Relaxed structures from a DFT study of N on O's site near the interface of amorphous HfO2 on amorphous SiO2

They can include metastable forms and reference structures, such as a clean host or a free molecule. Learned potentials proposed many of the starting structures, and made any amorphous part.

A periodic cell (Hf40NO149Si35, charge +1), relaxed in r2SCAN:
225
Lattice="11 0 0 0 11 0 0 0 24.3671" pbc="T T T"
O 6.989 3.681 0.071
Hf 8.02 7.352 0.132
Si 7.963 2.376 0.176
Hf 3.266 10.755 0.233
O 0.733 8.698 0.494
O 1.159 3.264 0.562
O 7.005 1.257 0.941
Hf 4.313 7.604 0.898
O 9.278 2.812 1.066
Hf 10.587 4.64 1.147
O 6.228 8.013 1.221
O 1.578 0.252 1.273
Hf 10.774 10.329 1.293
O 9.034 8.716 1.388
O 8.701 5.846 1.496
Hf 7.253 10.077 1.481
O 3.957 0.874 1.871
O 3.363 9.253 1.92
O 9.022 0.145 1.973
Hf 2.2 2.098 2.051
O 0.651 5.892 2.286
O 4.198 3.377 2.488
O 3.457 6.699 2.488
Hf 5.656 1.945 2.651
O 0.192 1.52 2.939
O 5.818 10.759 2.921
O 7.368 3.017 2.985
O 0.213 9.123 2.967
Hf 9.241 1.896 3.08
O 9.82 4.139 3.224
Hf 7.893 4.979 3.216
Hf 1.669 7.659 3.235
O 7.543 9.112 3.295
O 1.608 3.523 3.397
Hf 9.351 8.268 3.397
Hf 3.728 10.457 3.517
Hf 3.999 5.054 3.652
O 5.968 5.499 3.667
O 2.553 1.012 3.93
O 8.171 0.592 4.347
Hf 0.403 5.01 4.316
O 8.357 6.663 4.341
O 10.94 7.12 4.412
O 2.753 8.761 4.542
O 5.344 1.638 4.589
O 2.209 5.991 4.611
Hf 6.689 10.084 4.831
Hf 1.112 2.003 4.954
O 9.993 2.322 5.159
O 3.912 3.869 5.324
O 9.272 9.096 5.293
O 4.694 10.161 5.252
O 7.645 4.425 5.451
O 6.161 8.171 5.495
O 0.292 0.169 5.613
O 4.463 6.314 5.611
Hf 6.548 6.21 5.727
O 1.29 3.869 5.814
Hf 9.221 0.342 6.044
O 10.19 5.305 6.008
Hf 9.849 7.316 6.211
Hf 4.159 8.366 6.184
Hf 4.439 2.13 6.275
Hf 9.1 3.624 6.549
O 2.416 1.586 6.614
Hf 2.785 5.154 6.572
O 7.32 10.635 6.686
O 8.078 6.809 7.073
O 0.493 8.114 7.09
O 8.423 1.823 7.156
Hf 0.89 10.161 7.176
O 5.96 2.82 7.466
O 2.791 9.589 7.457
O 4.87 0.536 7.568
O 3.338 6.895 7.681
O 9.878 10.326 7.736
O 3.447 3.694 7.921
O 1.242 5.579 7.948
O 0.051 3.055 8.001
O 5.889 5.743 8.026
O 5.123 8.73 7.983
Hf 6.807 0.94 8.19
O 8.864 4.288 8.446
Hf 1.865 2.269 8.491
O 0.947 0.47 8.695
Hf 1.664 7.491 8.728
Hf 7.851 6.066 8.971
Hf 4.085 10.345 9.026
Hf 5.257 3.941 9.065
Hf 10.87 4.648 9.188
O 9.858 6.547 9.225
Hf 4.88 7.313 9.332
O 3.362 1.34 9.515
O 8.461 1.092 9.627
O 0.444 8.97 9.642
O 6.148 10.463 9.563
Hf 10.147 10.789 9.716
O 6.894 7.592 9.794
O 3.191 8.403 9.754
O 5.989 2.21 9.993
O 6.951 4.594 10.118
O 1.355 3.575 10.306
O 4.074 5.431 10.271
O 1.155 6.289 10.42
Hf 8.028 2.889 10.55
O 9.102 9.279 10.679
O 9.835 3.761 10.882
N 4.043 4.071 10.921
Hf 10.425 7.662 10.887
Hf 7.079 9.362 10.971
O 10.853 0.936 11.127
Hf 4.2 1.896 11.33
O 5.126 8.449 11.257
O 3.972 10.752 11.266
Hf 2.353 5.147 11.696
O 8.872 6.659 11.761
Hf 0.232 2.646 11.887
Si 4.196 9.428 12.187
O 7.284 10.889 12.16
O 2.405 2.109 12.346
O 7.905 2.409 12.412
O 0.445 7.509 12.555
O 5.436 1.671 12.832
O 7.211 8.22 12.943
O 2.882 8.81 12.898
Si 6.977 1.211 13.027
O 0.925 4.434 13.068
O 3.347 6.006 13.161
Si 8.331 7.037 13.218
O 5.18 9.788 13.453
Si 1.884 1.544 13.832
O 0.34 1.971 13.773
O 2.051 10.971 13.921
O 7.649 5.836 14.044
Si 0.049 7.55 14.11
Si 6.151 8.701 14.145
O 9.44 7.759 14.159
Si 2.255 9.432 14.274
O 9.613 4.222 14.414
O 5.342 7.349 14.437
Si 4.282 6.105 14.474
O 7.378 0.944 14.568
Si 0.197 4.61 14.579
O 5.008 4.658 14.66
O 0.86 8.782 14.746
O 2.803 2.253 14.924
O 0.415 6.184 14.874
Si 8.313 4.862 15.167
O 7.075 9.397 15.271
O 3.278 9.275 15.508
Si 7.664 10.874 15.727
O 7.186 3.855 15.76
O 0.693 3.871 15.918
O 3.504 6.361 15.884
Si 5.574 3.917 15.999
O 9.225 10.928 16.187
O 4.977 2.431 16.26
Si 3.428 1.998 16.395
O 8.876 5.74 16.4
O 3.16 0.492 16.864
O 0.346 1.389 16.867
Si 3.371 9.912 16.986
O 6.863 0.272 17.064
Si 0.931 2.893 17.187
O 5.024 4.754 17.29
Si 4.28 6.205 17.307
Si 10.019 0.621 17.43
O 2.535 2.883 17.418
O 5.527 7.22 17.487
O 4.834 9.718 17.565
Si 8.957 5.761 18.008
O 2.396 9.123 18
O 9.164 1.76 18.229
Si 6.17 10.332 18.158
O 10.317 6.491 18.47
O 3.22 6.571 18.47
O 0.218 3.372 18.561
O 8.777 4.28 18.601
O 7.056 9.041 18.571
O 10.341 10.511 18.567
O 7.775 6.574 18.671
Si 6.52 7.522 18.726
Si 9.698 3.057 19.051
Si 2.619 7.953 19.109
O 5.902 0.207 19.473
O 1.22 7.639 19.775
Si 10.688 7.21 19.867
Si 9.848 10.164 20.078
O 5.841 7.201 20.155
O 9.837 8.554 20.205
O 3.602 8.487 20.3
O 8.374 10.742 20.411
Si 6.955 0.469 20.659
O 9.6 2.865 20.666
O 7.135 2.058 20.787
O 10.468 6.144 21.08
O 10.867 10.873 21.135
Si 4.653 7.598 21.164
Si 8.283 2.832 21.613
O 3.855 6.303 21.718
O 7.738 4.304 21.986
O 6.273 10.925 22.013
O 5.347 8.463 22.368
Si 0.39 0.326 22.587
O 0.956 1.865 22.573
Si 10.64 6.574 22.636
O 1.017 7.494 22.584
O 5.144 4.239 22.668
O 2.542 4.117 22.783
Si 3.818 5.153 22.876
O 1.698 10.284 22.924
O 8.487 2.036 23.034
Si 6.096 9.729 23.046
Si 6.638 4.623 23.142
O 9.394 7.444 23.124
Si 1.921 2.8 23.502
Si 1.561 8.677 23.502
O 6.751 6.151 23.571
O 10.753 5.343 23.696
O 10.402 0.027 23.804
O 7.485 9.355 23.8
O 3.145 8.633 23.869
O 3.045 1.794 24.118
O 3.886 5.929 24.289
O 5.237 10.274 24.331

A periodic cell (Hf40NO149Si35, charge +2, net moment 1 μB), relaxed in r2SCAN:
225
Lattice="11 0 0 0 11 0 0 0 24.3671" pbc="T T T"
O 7.03 3.674 0.104
Hf 8.037 7.351 0.126
Si 7.993 2.359 0.196
Hf 3.297 10.744 0.244
O 0.781 8.687 0.538
O 1.204 3.267 0.583
O 7.027 1.236 0.946
Hf 4.331 7.584 0.9
O 9.309 2.785 1.093
Hf 10.61 4.62 1.137
O 6.244 8.016 1.228
O 1.604 0.245 1.305
Hf 10.803 10.328 1.333
O 9.04 8.696 1.404
O 8.721 5.811 1.463
Hf 7.254 10.059 1.476
O 3.966 0.858 1.898
O 3.395 9.242 1.914
O 9.03 0.115 2.002
Hf 2.215 2.086 2.08
O 0.649 5.872 2.298
O 4.186 3.348 2.498
O 3.445 6.669 2.473
Hf 5.659 1.922 2.673
O 5.819 10.746 2.929
O 0.189 1.466 2.984
O 7.372 2.995 2.988
O 0.214 9.11 3
Hf 9.242 1.869 3.095
O 9.814 4.12 3.234
Hf 7.902 4.955 3.157
Hf 1.658 7.628 3.224
O 7.535 9.104 3.306
O 1.586 3.496 3.42
Hf 9.342 8.272 3.41
Hf 3.718 10.435 3.524
Hf 3.988 5.035 3.64
O 5.967 5.468 3.631
O 2.562 1.003 3.978
Hf 0.385 4.979 4.323
O 8.332 6.641 4.3
O 8.15 0.579 4.368
O 10.917 7.095 4.421
O 2.779 8.712 4.523
O 5.342 1.627 4.611
O 2.191 5.97 4.606
Hf 6.674 10.078 4.831
Hf 1.104 1.967 5.003
O 9.976 2.305 5.185
O 3.89 3.848 5.318
O 9.249 9.091 5.326
O 4.678 10.15 5.26
O 7.63 4.4 5.462
O 6.143 8.163 5.495
Hf 6.543 6.191 5.64
O 4.461 6.29 5.571
O 0.271 0.155 5.733
O 1.269 3.854 5.831
O 10.169 5.281 6.036
Hf 9.2 0.329 6.061
Hf 9.847 7.298 6.208
Hf 4.153 8.337 6.162
Hf 4.388 2.107 6.279
Hf 2.763 5.148 6.544
Hf 9.08 3.604 6.551
O 2.387 1.584 6.676
O 7.295 10.599 6.718
O 8.047 6.788 7.021
O 8.339 1.823 7.118
O 0.432 8.145 7.103
Hf 0.792 10.179 7.355
O 4.853 0.488 7.547
O 5.909 2.796 7.501
O 2.704 9.562 7.474
O 3.312 6.915 7.621
O 3.437 3.698 7.907
O 1.221 5.615 7.921
O 9.798 10.462 7.857
O 0.019 3.05 8.032
O 5.856 5.727 7.993
O 5.079 8.746 8.014
Hf 6.762 0.916 8.15
O 8.762 4.199 8.526
Hf 1.861 2.295 8.595
Hf 1.649 7.49 8.694
O 0.926 0.511 8.891
Hf 7.838 6.12 8.912
Hf 5.193 4.043 9
Hf 3.987 10.272 8.96
Hf 10.909 4.664 9.199
O 9.819 6.548 9.171
Hf 4.835 7.254 9.37
O 3.444 1.339 9.524
O 8.38 1.212 9.597
O 0.44 9.025 9.57
O 6.912 7.653 9.734
O 3.168 8.346 9.775
O 6.015 10.607 9.769
Hf 10.08 10.96 9.829
O 5.968 2.403 10.077
O 1.53 3.709 10.117
O 6.876 4.736 10.143
O 3.984 5.405 10.146
Hf 8.056 3.093 10.326
O 1.075 6.337 10.444
O 9.052 9.318 10.588
Hf 10.415 7.738 10.824
O 9.833 3.921 10.889
Hf 7.051 9.331 11.007
O 3.811 10.492 11.229
O 10.612 1.215 11.266
Hf 4.561 1.431 11.261
O 5.131 8.244 11.272
Hf 2.405 5.077 11.509
O 8.975 6.692 11.838
N 3.351 3.09 11.923
O 7.565 10.87 12.148
Si 4.155 9.209 12.155
O 2.723 1.926 12.33
O 8.226 2.416 12.357
Hf 10.315 2.702 12.469
O 0.351 7.957 12.519
O 5.741 1.629 12.83
Si 7.273 1.188 12.999
O 0.85 4.26 12.98
O 3.382 5.895 13.044
O 7.255 8.208 12.95
O 2.942 8.614 13.023
Si 8.413 7.079 13.278
O 5.244 9.752 13.282
Si 1.951 1.479 13.832
O 2.212 10.916 13.803
O 0.407 1.798 13.858
O 7.768 5.852 14.109
Si 0.058 7.716 14.075
Si 6.159 8.699 14.115
O 9.665 4.106 14.275
O 9.452 7.849 14.264
Si 2.347 9.401 14.325
Si 4.287 6.071 14.371
O 5.338 7.344 14.374
O 7.704 0.966 14.537
Si 0.268 4.658 14.484
O 5.069 4.657 14.594
O 0.443 6.239 14.61
O 2.841 2.269 14.881
O 0.945 8.81 14.858
Si 8.395 4.779 15.151
O 7.055 9.455 15.227
O 3.402 9.341 15.534
O 7.218 3.832 15.73
Si 7.751 10.876 15.73
O 3.454 6.329 15.75
O 0.72 3.964 15.851
Si 5.596 3.952 15.966
O 4.962 2.488 16.28
O 9.28 10.877 16.282
Si 3.409 2.051 16.393
O 9.177 5.457 16.376
O 3.064 0.552 16.843
O 0.321 1.494 16.853
O 6.882 0.336 16.999
Si 3.375 9.985 17.022
Si 0.906 2.999 17.151
O 5.074 4.871 17.208
Si 4.193 6.248 17.204
O 2.512 2.975 17.374
O 5.293 7.413 17.434
Si 10.049 0.679 17.481
O 4.807 9.927 17.666
Si 8.939 5.75 17.958
O 2.402 9.118 17.965
O 7.607 6.585 18.11
O 9.166 1.832 18.237
Si 6.215 10.435 18.153
O 3.084 6.51 18.349
O 0.161 3.52 18.491
O 10.195 6.584 18.5
O 7.046 9.083 18.49
Si 6.454 7.573 18.556
O 10.432 10.612 18.634
O 8.705 4.367 18.748
Si 2.604 7.914 19.048
Si 9.682 3.134 19.074
O 6.012 0.318 19.465
O 1.207 7.657 19.745
Si 10.673 7.253 19.886
O 5.938 7.167 20.04
Si 9.904 10.217 20.122
O 3.66 8.388 20.195
O 9.85 8.608 20.234
O 8.432 10.8 20.427
Si 7.022 0.533 20.688
O 9.667 2.895 20.686
O 7.197 2.119 20.832
O 10.482 6.168 21.082
Si 4.744 7.553 21.075
O 10.921 10.888 21.189
Si 8.36 2.869 21.654
O 3.972 6.259 21.669
O 7.825 4.338 22.047
O 6.321 10.954 22.014
O 5.409 8.475 22.255
Si 0.429 0.335 22.643
O 0.989 1.871 22.613
Si 10.672 6.57 22.644
O 1.042 7.5 22.598
O 5.204 4.203 22.681
O 2.599 4.105 22.781
Si 3.884 5.135 22.855
Si 6.125 9.723 23.007
O 1.731 10.285 22.975
O 8.55 2.044 23.059
O 9.425 7.433 23.139
Si 6.683 4.617 23.174
Si 1.973 2.803 23.523
Si 1.594 8.666 23.533
O 6.75 6.15 23.595
O 10.794 5.328 23.691
O 10.431 0.026 23.848
O 7.499 9.338 23.788
O 3.185 8.613 23.864
O 3.083 1.785 24.143
O 3.923 5.926 24.26
O 5.254 10.255 24.294

A periodic cell (Hf40NO149Si35, charge +3), relaxed in r2SCAN:
225
Lattice="11 0 0 0 11 0 0 0 24.3671" pbc="T T T"
Hf 8.032 7.368 0.079
Si 7.988 2.327 0.214
O 7.024 3.655 0.166
Hf 3.261 10.705 0.299
O 0.771 8.608 0.53
O 1.175 3.275 0.584
Hf 4.32 7.55 0.929
O 7.035 1.193 0.976
O 9.304 2.775 1.102
Hf 10.606 4.64 1.126
O 8.722 5.74 1.295
O 6.231 8.029 1.265
Hf 10.777 10.226 1.29
O 1.543 0.212 1.384
O 9.005 8.648 1.456
Hf 7.254 10.034 1.519
O 3.947 0.815 1.925
O 9.08 0.104 2.048
O 3.379 9.219 1.959
Hf 2.223 2.108 2.067
O 0.539 5.956 2.358
O 4.183 3.276 2.451
O 3.369 6.637 2.477
Hf 5.654 1.88 2.692
Hf 7.808 4.914 2.91
O 0.233 1.685 3.024
O 7.374 2.926 2.986
O 0.185 9.073 3.023
O 5.801 10.736 2.986
Hf 9.248 1.871 3.106
O 9.751 4.158 3.227
Hf 1.644 7.633 3.253
O 1.744 3.67 3.375
O 7.568 9.18 3.38
O 5.865 5.394 3.463
Hf 9.325 8.267 3.51
Hf 3.836 4.936 3.579
Hf 3.699 10.44 3.57
O 2.593 1.064 4.013
O 8.201 6.581 4.048
Hf 0.291 5.04 4.343
O 8.19 0.58 4.446
O 2.782 8.732 4.543
O 2.138 6.007 4.648
O 10.877 7.128 4.587
O 5.388 1.639 4.671
Hf 6.665 10.132 4.897
Hf 1.071 2.038 4.955
O 9.916 2.349 5.223
O 3.823 3.821 5.325
O 7.422 4.364 5.394
Hf 6.54 6.221 5.383
O 6.119 8.206 5.438
O 4.647 10.215 5.357
O 0.235 0.181 5.545
O 4.469 6.261 5.549
O 9.18 9.01 5.478
O 1.2 3.883 5.815
O 10.033 5.264 6.02
Hf 9.22 0.377 6.144
Hf 4.158 8.297 6.15
Hf 4.335 2.112 6.274
Hf 8.876 3.652 6.439
Hf 9.906 7.331 6.422
Hf 2.729 5.168 6.524
O 2.264 1.477 6.677
O 7.314 10.608 6.815
O 7.959 6.7 6.944
O 8.294 1.858 7.188
O 0.371 8.494 7.181
Hf 1.15 10.577 7.197
O 2.733 9.385 7.391
O 5.833 2.816 7.556
O 1.057 5.803 7.724
O 3.294 6.857 7.659
O 4.636 0.674 7.82
O 3.354 3.662 7.902
O 5.034 8.713 8.008
O 10.293 10.946 7.953
Hf 6.714 0.925 8.235
O 0.199 2.978 8.169
O 5.745 5.692 8.184
O 8.838 4.211 8.467
Hf 1.6 7.649 8.586
Hf 1.961 2.388 8.783
Hf 7.748 6.077 8.858
O 1.991 0.36 8.993
O 9.755 6.674 9.02
Hf 3.915 10.179 8.985
Hf 10.92 4.74 9.11
Hf 5.148 3.95 9.159
Hf 4.78 7.205 9.367
O 8.408 1.059 9.611
O 6.025 10.477 9.625
O 6.883 7.639 9.722
O 3.102 8.359 9.786
O 0.37 9.117 9.781
Hf 10.145 10.88 9.929
O 6.151 2.255 10.097
O 6.929 4.596 10.124
Hf 8.203 3.025 10.214
O 1.433 3.829 10.219
O 3.947 5.424 10.219
O 3.638 2.575 10.283
O 1.031 6.37 10.27
O 9.841 4.042 10.837
Hf 10.381 7.672 10.812
O 9.007 9.391 10.78
Hf 6.994 9.304 10.942
O 10.827 1.359 11.01
O 3.926 10.599 11.188
O 5.093 8.283 11.262
Hf 4.986 1.387 11.546
Hf 2.349 5.183 11.522
N 3.526 3.055 11.678
O 8.815 6.735 11.722
O 6.907 0.157 11.969
Si 4.124 9.267 12.131
O 2.879 1.857 12.247
O 8.433 2.311 12.287
Hf 10.474 2.786 12.353
O 0.406 7.502 12.479
O 7.201 8.288 12.934
O 2.851 8.666 12.894
Si 7.33 1.317 13.044
O 0.879 4.333 13.024
O 5.913 2.091 13.134
O 3.339 5.91 13.086
Si 8.335 7.098 13.201
O 5.129 9.764 13.358
Si 2.083 1.514 13.723
O 0.522 1.795 13.68
O 2.316 10.947 13.798
O 7.739 5.855 14.041
Si 0.045 7.61 14.039
O 9.442 7.844 14.123
Si 6.097 8.704 14.13
O 9.669 4.125 14.236
Si 2.303 9.409 14.25
O 7.915 0.768 14.42
Si 4.263 6.055 14.401
O 5.313 7.33 14.364
Si 0.257 4.656 14.546
O 5.051 4.648 14.592
O 0.848 8.86 14.656
O 2.873 2.323 14.837
O 0.406 6.229 14.795
Si 8.373 4.788 15.095
O 7.04 9.402 15.239
O 3.293 9.224 15.497
O 7.22 3.8 15.654
Si 7.827 10.783 15.713
O 3.459 6.303 15.795
O 0.677 3.879 15.87
Si 5.601 3.921 15.94
Si 3.421 2.022 16.346
O 4.977 2.454 16.265
O 9.104 5.492 16.337
O 9.334 10.753 16.301
O 3.066 0.503 16.723
O 0.335 1.413 16.848
O 6.95 0.337 16.937
Si 3.384 9.942 16.952
Si 0.912 2.916 17.166
O 5.108 4.835 17.203
Si 4.222 6.21 17.237
O 2.521 2.909 17.359
Si 10.077 0.595 17.494
O 5.322 7.376 17.458
O 4.869 9.923 17.473
Si 8.936 5.709 17.943
O 2.477 9.11 17.985
Si 6.239 10.428 18.07
O 9.182 1.746 18.24
O 7.631 6.555 18.211
O 3.124 6.484 18.393
O 7.061 9.077 18.444
O 0.18 3.422 18.517
O 10.219 6.513 18.476
Si 6.476 7.568 18.581
O 8.722 4.291 18.672
O 10.465 10.544 18.654
Si 9.681 3.064 19.064
Si 2.626 7.897 19.066
O 6.016 0.291 19.394
O 1.199 7.655 19.707
Si 10.677 7.21 19.856
O 5.95 7.21 20.075
Si 9.895 10.157 20.127
O 3.644 8.367 20.25
O 9.825 8.546 20.222
O 8.427 10.761 20.415
Si 7.003 0.485 20.646
O 9.626 2.862 20.683
O 7.166 2.071 20.832
O 10.501 6.132 21.065
Si 4.744 7.536 21.111
O 10.913 10.821 21.203
Si 8.323 2.826 21.655
O 3.994 6.218 21.69
O 6.284 10.89 21.957
O 7.798 4.294 22.079
O 5.392 8.43 22.325
Si 0.418 0.296 22.645
O 0.975 1.835 22.625
Si 10.69 6.555 22.618
O 1.053 7.495 22.559
O 5.194 4.156 22.74
O 2.595 4.069 22.791
Si 3.88 5.101 22.877
Si 6.094 9.72 23.019
O 1.725 10.259 23.012
O 8.511 2.009 23.071
O 9.437 7.419 23.119
Si 6.671 4.588 23.215
Si 1.943 2.783 23.534
Si 1.6 8.629 23.529
O 6.731 6.127 23.626
O 10.843 5.336 23.685
O 7.478 9.356 23.812
O 10.407 10.98 23.841
O 3.179 8.582 23.905
O 3.023 1.768 24.22
O 3.908 5.897 24.285
O 5.215 10.278 24.287

A periodic cell (Hf40NO149Si35, charge +4, net moment 1 μB), relaxed in r2SCAN:
225
Lattice="11 0 0 0 11 0 0 0 24.3671" pbc="T T T"
Hf 7.948 7.379 0.016
Si 7.816 2.382 0.06
Hf 3.25 10.816 0.125
O 1.152 3.228 0.547
O 0.825 8.661 0.736
O 6.85 1.297 0.864
O 9.162 2.808 0.924
Hf 10.452 4.561 0.924
Hf 4.267 7.533 0.893
O 1.576 0.264 1.169
O 6.168 8.009 1.192
O 8.638 5.801 1.303
O 8.955 8.726 1.331
Hf 10.682 10.531 1.322
Hf 7.13 10.077 1.405
O 3.833 0.899 1.849
O 8.838 0.19 1.897
O 3.25 9.202 1.926
Hf 2.048 2.048 2.097
O 0.57 5.867 2.075
O 4.07 3.377 2.549
O 3.34 6.64 2.508
O 0.024 1.4 2.595
Hf 5.549 1.953 2.554
Hf 1.556 7.958 2.82
O 7.271 3.031 2.885
O 5.695 10.742 2.851
Hf 9.136 1.92 2.976
Hf 7.823 4.995 3.006
O 0.063 9.367 2.99
O 9.733 4.107 3.066
Hf 9.26 8.345 3.306
O 7.466 9.177 3.274
Hf 3.631 10.434 3.489
O 1.398 3.379 3.634
O 5.935 5.497 3.613
Hf 3.95 5.067 3.71
O 2.405 0.962 3.92
Hf 0.339 5.119 3.961
O 8.361 6.651 4.148
O 0.002 7.218 4.176
O 8.116 0.634 4.313
O 2.656 8.713 4.406
O 5.362 1.546 4.521
O 2.121 5.66 4.813
Hf 6.576 10.161 4.756
O 10.045 2.311 5.029
Hf 1.161 1.983 5.161
O 4.577 10.135 5.243
O 3.699 3.673 5.333
O 7.66 4.421 5.333
O 9.283 9.09 5.26
O 6.103 8.168 5.387
O 0.261 0.162 5.597
O 4.482 6.18 5.571
Hf 6.612 6.223 5.609
O 10.332 5.266 5.721
Hf 9.203 0.318 5.958
Hf 10.017 7.346 6.024
Hf 4.131 8.265 6.082
Hf 4.481 2.001 6.205
Hf 9.152 3.655 6.304
O 2.515 1.191 6.617
Hf 2.753 5.056 6.638
O 7.313 10.65 6.618
O 1.158 3.349 6.77
O 8.285 6.772 6.907
O 8.565 1.855 7.114
O 0.469 8.233 7.076
Hf 0.888 10.296 7.225
O 6.072 2.705 7.306
O 4.912 0.472 7.567
O 3.357 6.834 7.615
O 2.683 9.444 7.575
O 6.133 5.69 7.774
O 9.84 10.356 7.754
O 3.628 3.549 7.914
O 1.21 5.729 7.933
O 5.097 8.661 7.854
Hf 6.845 0.91 8.102
O 9.438 4.338 8.217
Hf 2.05 2.243 8.395
Hf 1.753 7.649 8.643
O 0.704 0.746 8.664
Hf 7.975 6.038 8.768
Hf 5.471 3.953 8.883
Hf 4.162 10.211 8.955
Hf 0.023 4.895 9.284
O 9.888 6.672 9.307
Hf 4.95 7.184 9.298
O 3.278 1.098 9.484
O 8.326 1.069 9.566
O 6.179 10.377 9.566
O 7.005 7.479 9.719
O 0.489 9.127 9.686
Hf 10.07 10.917 9.671
O 7.356 4.334 9.773
O 3.28 8.305 9.794
O 1.319 3.414 9.935
O 4.455 5.362 9.895
O 5.697 2.281 10.025
O 1.183 6.439 10.496
Hf 8.434 2.795 10.638
O 9.094 9.366 10.669
Hf 10.384 7.811 10.858
O 10.321 1.457 11.014
O 10.017 4.074 11.001
Hf 7.07 9.272 10.983
O 4.004 10.515 11.237
Hf 4.266 1.564 11.294
O 5.185 8.223 11.28
Hf 0.458 2.834 11.807
O 8.946 6.78 11.841
N 4.47 4.051 11.962
O 2.477 2.079 12.213
Si 4.2 9.191 12.153
O 7.272 10.801 12.193
O 7.783 2.405 12.38
O 5.456 4.456 12.36
Hf 1.921 6.239 12.411
O 0.386 7.489 12.709
O 2.774 8.621 12.81
O 5.39 1.468 12.875
Si 6.972 1.147 13.043
O 7.158 8.152 12.993
O 0.94 4.626 13.173
Si 8.301 7.013 13.277
O 3.483 6.179 13.52
O 5.081 9.596 13.465
O 0.469 2.032 13.643
Si 1.99 1.528 13.735
O 2.137 10.931 13.69
O 7.682 5.741 14.032
Si 6.181 8.691 14.238
Si 2.23 9.431 14.206
Si 10.931 7.648 14.317
O 9.352 7.778 14.28
O 7.432 0.997 14.577
O 9.668 4.27 14.616
Si 0.227 4.672 14.742
O 0.773 8.939 14.718
Si 4.421 6.154 14.839
O 5.515 7.352 14.801
O 2.915 2.153 14.863
O 5.073 4.677 14.915
O 0.484 6.287 14.977
O 7.164 9.48 15.217
Si 8.308 4.899 15.288
O 3.238 9.174 15.405
Si 7.773 10.921 15.724
O 7.249 3.859 15.931
O 0.843 3.91 15.989
O 9.352 10.965 16.094
Si 5.639 3.854 16.211
O 3.57 6.337 16.193
O 5.061 2.343 16.289
Si 3.512 1.889 16.362
O 8.779 5.941 16.427
O 3.219 0.372 16.779
O 0.44 1.385 16.825
Si 3.49 9.796 16.889
O 7.055 0.226 17.125
Si 1.046 2.852 17.231
O 5.029 9.642 17.239
Si 10.092 0.642 17.385
O 2.65 2.788 17.391
O 5.05 4.608 17.533
Si 4.311 6.063 17.623
O 5.541 7.085 17.785
O 2.6 8.982 17.941
Si 9.025 5.858 18.03
O 9.24 1.805 18.139
Si 6.236 10.245 18.099
O 10.394 6.636 18.385
O 8.976 4.323 18.458
O 10.35 10.533 18.535
O 0.349 3.297 18.619
O 7.072 8.972 18.641
O 3.201 6.433 18.735
O 7.875 6.532 18.887
Si 6.596 7.457 18.943
Si 9.779 3.064 19.012
Si 2.683 7.929 19.175
O 5.82 0.122 19.381
Si 10.72 7.326 19.817
O 1.232 7.836 19.805
Si 9.803 10.21 20.038
O 9.788 8.602 20.175
O 3.702 8.513 20.3
O 8.325 10.797 20.331
O 5.943 7.17 20.389
Si 6.869 0.467 20.561
O 9.528 2.872 20.605
O 7.033 2.063 20.654
O 10.52 6.205 20.979
O 10.817 10.888 21.117
Si 4.652 7.601 21.249
Si 8.175 2.828 21.502
O 3.757 6.355 21.759
O 7.655 4.307 21.889
O 6.198 10.925 21.929
O 5.265 8.483 22.471
Si 0.315 0.295 22.583
O 0.87 1.836 22.593
O 5.064 4.255 22.57
Si 10.599 6.554 22.551
O 0.952 7.479 22.719
O 2.46 4.123 22.756
O 8.33 2.014 22.926
Si 3.741 5.146 22.851
Si 6.556 4.649 23.037
Si 6.048 9.778 23.015
O 1.597 10.227 22.988
O 9.348 7.407 23.052
Si 1.896 2.771 23.451
O 10.661 5.234 23.504
O 6.671 6.178 23.477
Si 1.519 8.647 23.631
O 7.443 9.39 23.747
O 10.304 10.977 23.78
O 3.076 1.755 23.918
O 3.121 8.619 23.898
O 3.846 5.871 24.299
O 5.231 10.333 24.334
O 6.887 3.717 24.351
